According to DFT-r2SCAN, a Ga atom (bonded to 4 O; 3.30 Å from the defect) at an O vacancy (charge 0; the missing O was bonded to 1 In and 2 Ga; nearest metals Ga at 1.6 Å, Ga at 2.1 Å, In at 2.2 Å, Ga at 3.0 Å and Ga at 3.3 Å) in In-Ga-O in the amorphous phase (In:Ga at. ratio 1:5) (remark: not checked against measurements; a learned potential made the glass; with the core hole its sign may differ) has a Ga 1s binding energy shift in the initial-state approximation, relative to the Ga mean in the pristine film of 0.24 eV and an initial-state chemical shift of the Ga 1s XPS binding energy from the same atom's defect-free value of 0.02 eV. According to DFT-r2SCAN, a Ga atom (bonded to 4 O; 3.38 Å from the defect) at an O vacancy (charge 0; the missing O was bonded to 1 In and 2 Ga; nearest metals Ga at 1.7 Å, In at 1.8 Å, Ga at 2.4 Å, Ga at 3.4 Å and Ga at 3.4 Å) in In-Ga-O in the amorphous phase (In:Ga at. ratio 1:2) (remark: not checked against measurements; a learned potential made the glass; it may ionize in a larger cell; with the core hole its sign may differ) has a Ga 1s binding energy shift in the initial-state approximation, relative to the Ga mean in the pristine film of -0.32 eV and an initial-state chemical shift of the Ga 1s XPS binding energy from the same atom's defect-free value of -0.16 eV. At the DFT-r2SCAN level, a Ga atom (bonded to 5 O; 3.12 Å from the defect) at interstitial H (charge +1; as a hydroxyl; nearest metals Ga at 2.5 Å, In at 2.7 Å, In at 3.0 Å, Zn at 3.0 Å and Ga at 3.1 Å) in amorphous In-Ga-Zn oxide (In:Ga:Zn = 1:2:1) (remark: not checked against measurements; a learned potential made the glass; without the cell's charged background, about 0.2 eV higher per unit of positive charge; with the core hole its sign may differ) shows a Ga 1s binding energy shift in the initial-state approximation, relative to the Ga mean in the pristine film of 0.07 eV and an initial-state chemical shift of the Ga 1s XPS binding energy from the same atom's defect-free value of 0.16 eV. At the DFT-r2SCAN level, a Ga atom (bonded to 4 O; to 6 O without the defect; 3.97 Å from the defect) at interstitial H (charge -1; as H on metal; nearest metals In at 1.9 Å, In at 2.1 Å, Ga at 2.8 Å, In at 3.0 Å and Ga at 3.0 Å) in amorphous In-Ga-Zn oxide (In:Ga:Zn = 1:4:1) (remark: not checked against measurements; a learned potential made the glass; usually not the lowest form at this charge; without the cell's charged background, about 0.2 eV higher per unit of positive charge; with the core hole its sign may differ) shows a Ga 1s binding energy shift in the initial-state approximation, relative to the Ga mean in the pristine film of 0.38 eV and an initial-state chemical shift of the Ga 1s XPS binding energy from the same atom's defect-free value of 0.40 eV.